DFT results

We ran r²SCAN on an H atom (of a hydroxyl; nearest O at 0.978 and 1.98 Å; its O has In at 2.16 Å (which has 6 O), In at 2.22 Å (5 O)) at interstitial H (charge -1; as a hydroxyl; nearest metals Zn at 2.5 Å, In at 2.6 Å, In at 2.8 Å, Zn at 2.8 Å and In at 3.5 Å) in amorphous indium-zinc oxide (1:1 In:Zn) (remark: such values missed their lab check, which had only other elements; a learned potential made the glass; it may ionize in a larger cell; metals trap two of the electrons, and in HSE06 such forms are almost never as stable as charge +1; includes a lasting rearrangement of the glass) and found that its ²H quadrupole coupling constant C_Q is 0.257 MHz and its quadrupole asymmetry parameter η is 0.03.

When an H atom (neighbours Ga at 1.63 Å (which has 3 O), Zn at 1.83 Å (4 O); nearest O at 2.59 and 2.61 Å) at an O vacancy holding one H (charge -1; as H on metal; the missing O was bonded to 1 In, 1 Ga and 1 Zn; nearest metals Zn at 1.9 Å, Ga at 1.9 Å, In at 2.2 Å, Ga at 3.2 Å and In at 3.7 Å) in amorphous 3:2:1 indium-gallium-zinc oxide is calculated with LAK on r²SCAN geometries (remark: such values missed their lab check, which had only other elements; a learned potential made the glass; metals trap two of the electrons, and in HSE06 such forms are almost never as stable as charge +1), the ²H quadrupole coupling constant C_Q is 0.077 MHz and the quadrupole asymmetry parameter η is 0.10.

When an H atom (of a hydroxyl; nearest O at 0.985 and 1.84 Å; its O has Zn at 1.99 Å (which has 4 O), Zn at 2.01 Å (4 O), Zn at 2.03 Å (5 O)) at interstitial H (charge +1; as a hydroxyl; nearest metals Zn at 2.4 Å, Zn at 2.4 Å, Zn at 2.4 Å, Ga at 2.6 Å and Zn at 2.8 Å) in amorphous Ga-Zn oxide (Ga:Zn = 1:2) is calculated with r²SCAN (remark: such values missed their lab check, which had only other elements; a learned potential made the glass; includes a lasting rearrangement of the glass), the ²H quadrupole coupling constant C_Q is 0.230 MHz and the quadrupole asymmetry parameter η is 0.03.

When an H atom (neighbours Ga at 1.65 Å (which has 3 O), In at 2.07 Å (5 O); nearest O at 2.84 and 2.84 Å) at interstitial H (charge -1; as H on metal; nearest metals Ga at 1.7 Å, In at 2.1 Å, Zn at 3.5 Å, Ga at 3.6 Å and Ga at 3.8 Å) in amorphous 1:2:1 indium-gallium-zinc oxide is calculated with LAK on r²SCAN geometries (remark: such values missed their lab check, which had only other elements; a learned potential made the glass; usually not the lowest form at this charge; includes a lasting rearrangement of the glass), the ²H quadrupole coupling constant C_Q is 0.085 MHz and the quadrupole asymmetry parameter η is 0.02.

We ran HSE06 on r²SCAN geometries on an H atom (neighbours Zn at 1.64 Å (which has 3 O), Zn at 1.75 Å (3 O); nearest O at 2.58 and 2.74 Å) at interstitial H (charge -1; as H on metal; nearest metals Zn at 1.6 Å, Zn at 1.8 Å, Zn at 2.9 Å, In at 2.9 Å and In at 3.1 Å) in amorphous indium-zinc oxide (2:1 In:Zn) (remark: such values missed their lab check, which had only other elements; a learned potential made the glass; usually not the lowest form at this charge) and found that its ²H quadrupole coupling constant C_Q is 0.068 MHz and its quadrupole asymmetry parameter η is 0.27.

When an H atom (of a hydroxyl; nearest O at 1.004 and 2.71 Å; its O has Ga at 1.98 Å (which has 5 O), In at 2.11 Å (6 O), In at 2.22 Å (6 O); H at 1.287 Å) at two interstitial H from a split H2 (charge 0; as one H on metal and a hydroxyl; the metals nearest to either H are In at 1.7 Å, Ga at 2.5 Å, In at 2.7 Å, In at 2.8 Å and In at 3.0 Å) in amorphous indium-gallium oxide (2:1 In:Ga) is calculated with LAK on r²SCAN geometries (remark: such values missed their lab check, which had only other elements; a learned potential made the glass), the ²H quadrupole coupling constant C_Q is 0.193 MHz and the quadrupole asymmetry parameter η is 0.01.

When an H atom (of a hydroxyl; nearest O at 0.967 and 2.06 Å; its O has Zn at 1.92 Å (which has 4 O), Zn at 2.13 Å (4 O)) at interstitial H (charge -1; as a hydroxyl; nearest metals Zn at 2.5 Å, Zn at 2.6 Å, Zn at 2.7 Å, Zn at 2.7 Å and In at 2.9 Å) in amorphous indium-zinc oxide (1:3 In:Zn) is calculated with LAK on r²SCAN geometries (remark: such values missed their lab check, which had only other elements; a learned potential made the glass; it may ionize in a larger cell; metals trap two of the electrons, and in HSE06 such forms are almost never as stable as charge +1; includes a lasting rearrangement of the glass), the ²H quadrupole coupling constant C_Q is 0.288 MHz and the quadrupole asymmetry parameter η is 0.04.

We ran HSE06 on r²SCAN geometries on an H atom (neighbours Zn at 1.66 Å (which has 4 O), In at 1.84 Å (4 O); nearest O at 2.56 and 2.67 Å) at an O vacancy holding two H (charge 0; as two H on metals; the missing O was bonded to 2 In and 1 Zn; nearest metals Zn at 1.8 Å, In at 1.9 Å, In at 2.4 Å, In at 3.1 Å and Zn at 3.6 Å) in amorphous indium-zinc oxide (1:2 In:Zn) (remark: such values missed their lab check, which had only other elements; a learned potential made the glass) and found that its ²H quadrupole coupling constant C_Q is 0.052 MHz and its quadrupole asymmetry parameter η is 0.64.

We ran HSE06 on r²SCAN geometries on an H atom (of a hydroxyl; nearest O at 0.993 and 1.69 Å; its O has Zn at 1.91 Å (which has 4 O), Zn at 1.99 Å (4 O), Ga at 2.35 Å (5 O)) at interstitial H (charge +1; as a hydroxyl; nearest metals Zn at 2.2 Å, Zn at 2.5 Å, Ga at 2.7 Å, Zn at 2.7 Å and Ga at 2.8 Å) in amorphous gallium-zinc oxide (1:1 Ga:Zn) (remark: such values missed their lab check, which had only other elements; a learned potential made the glass; includes a lasting rearrangement of the glass) and found that its ²H quadrupole coupling constant C_Q is 0.210 MHz and its quadrupole asymmetry parameter η is 0.07.

We ran HSE06 on r²SCAN geometries on an H atom (of a hydroxyl; nearest O at 1.015 and 1.52 Å; its O has Ga at 1.83 Å (which has 4 O), Zn at 2.11 Å (5 O), In at 2.47 Å (4 O)) at interstitial H (charge -1; as a hydroxyl; nearest metals Ga at 2.3 Å, Zn at 2.6 Å, Ga at 2.6 Å, In at 2.8 Å and In at 2.8 Å) in amorphous 2:1:3 indium-gallium-zinc oxide (remark: such values missed their lab check, which had only other elements; a learned potential made the glass; metals trap two of the electrons, and in HSE06 such forms are almost never as stable as charge +1; includes a lasting rearrangement of the glass) and found that its ²H quadrupole coupling constant C_Q is 0.156 MHz and its quadrupole asymmetry parameter η is 0.12.

When an H atom (of a hydroxyl; nearest O at 0.967 and 2.14 Å; its O has Zn at 2.01 Å (which has 5 O), Ga at 2.06 Å (6 O)) at interstitial H (charge -1; as a hydroxyl; nearest metals Zn at 2.5 Å, Ga at 2.5 Å, Zn at 2.5 Å, Ga at 2.7 Å and Zn at 3.0 Å) in amorphous In-Ga-Zn oxide (In:Ga:Zn = 1:3:6) is calculated with r²SCAN (remark: such values missed their lab check, which had only other elements; a learned potential made the glass; metals trap two of the electrons, and in HSE06 such forms are almost never as stable as charge +1; includes a lasting rearrangement of the glass), the ²H quadrupole coupling constant C_Q is 0.296 MHz and the quadrupole asymmetry parameter η is 0.06.

When an H atom (neighbours Ga at 1.80 Å (which has 4 O), Ga at 1.81 Å (4 O); nearest O at 2.51 and 2.54 Å; H at 2.26 Å) at an O vacancy holding two H (charge +2; as one H on metal and a hydroxyl; the missing O was bonded to 1 In and 2 Ga; nearest metals Ga at 1.8 Å, Ga at 1.9 Å, In at 2.3 Å, Ga at 3.1 Å and Ga at 3.3 Å) in amorphous In-Ga oxide (In:Ga = 1:5) is calculated with LAK on r²SCAN geometries (remark: such values missed their lab check, which had only other elements; a learned potential made the glass), the ²H quadrupole coupling constant C_Q is 0.065 MHz and the quadrupole asymmetry parameter η is 0.06.

When an H atom (of a hydroxyl; nearest O at 0.972 and 2.22 Å; its O has Zn at 1.93 Å (which has 4 O), In at 2.06 Å (5 O)) at interstitial H (charge -1; as a hydroxyl; nearest metals In at 2.5 Å, Zn at 2.7 Å, Zn at 2.7 Å, In at 3.6 Å and Ga at 3.6 Å) in low-density a-InGaZnO4 model with ρ = 4.75 g·cm⁻³ is calculated with LAK on r²SCAN geometries (remark: such values missed their lab check, which had only other elements; a learned potential made the glass; metals trap two of the electrons, and in HSE06 such forms are almost never as stable as charge +1), the ²H quadrupole coupling constant C_Q is 0.275 MHz and the quadrupole asymmetry parameter η is 0.06.

When an H atom (neighbours Ga at 1.57 Å (which has 3 O), In at 1.99 Å (5 O); nearest O at 2.24 and 2.51 Å) at an O vacancy with one H 3.5 Å away (charge -1; as H on metal; the missing O was bonded to 2 In and 1 Ga; the metals nearest to the vacant site are In at 1.7 Å, In at 1.8 Å, In at 2.1 Å, In at 3.0 Å and In at 3.6 Å) in amorphous In-Ga-Zn oxide (In:Ga:Zn = 4:1:1) is calculated with LAK on r²SCAN geometries (remark: such values missed their lab check, which had only other elements; a learned potential made the glass; it may ionize in a larger cell; metals trap two of the electrons, and in HSE06 such forms are almost never as stable as charge +1), the ²H quadrupole coupling constant C_Q is 0.099 MHz and the quadrupole asymmetry parameter η is 0.08.

When an H atom (of a hydroxyl; nearest O at 0.993 and 1.70 Å; its O has Ga at 2.06 Å (which has 5 O), In at 2.12 Å (5 O)) at interstitial H (charge -1; as a hydroxyl; nearest metals Ga at 2.4 Å, In at 2.4 Å, Ga at 2.5 Å, Zn at 2.6 Å and Ga at 2.7 Å) in amorphous 1:4:1 indium-gallium-zinc oxide is calculated with HSE06 on r²SCAN geometries (remark: such values missed their lab check, which had only other elements; a learned potential made the glass; metals trap two of the electrons, and in HSE06 such forms are almost never as stable as charge +1), the ²H quadrupole coupling constant C_Q is 0.202 MHz and the quadrupole asymmetry parameter η is 0.14.

When an H atom (neighbours Ga at 1.71 Å (which has 4 O), In at 1.97 Å (5 O); nearest O at 2.44 and 2.53 Å) at an O vacancy holding one H (charge +1; as H on metal; the missing O was bonded to 3 In and 1 Ga; nearest metals Ga at 1.9 Å, In at 2.2 Å, In at 2.3 Å, In at 2.7 Å and Zn at 3.0 Å) in amorphous 3:1:2 indium-gallium-zinc oxide is calculated with LAK on r²SCAN geometries (remark: such values missed their lab check, which had only other elements; a learned potential made the glass; the sign means little, as η is near 1), the ²H quadrupole coupling constant C_Q is -0.040 MHz and the quadrupole asymmetry parameter η is 0.96.